DFT results

crystal	space group	case	functional	remark	result
tetragonal mercury aluminum oxide (HgAl₂O₄)	P4̄2m, #111	-	r2SCAN	-	elastic stiffness constant C33 177.2 GPa; elastic stiffness constant C44 27.67 GPa; isotropic Poisson ratio (VRH) 0.349
NiAs-type AlP	P63/mmc	-1.5% biaxial strain in the (11-20) plane	GFN1-xTB (tight binding)	-	average volume per atom 17.3 Å3/atom
PbSi4O9	C2	-	r2SCAN	-	polycrystalline shear modulus in the Voigt-Reuss-Hill approximation 80.40 GPa; isotropic Young's modulus in the Voigt–Reuss–Hill (VRH) scheme 204.6 GPa; isotropic Poisson ratio (VRH) 0.272; speed of sound (longitudinal, polycrystalline) 7.209 km/s; S-wave velocity of the polycrystalline material 4.033 km/s
orthorhombic Ba₃Ge₂Si₂	Immm, #71	biaxial ε_∥ = +2.25%, (001) plane	r2SCAN	doubtful	strain energy per atom 7.840 meV atom⁻¹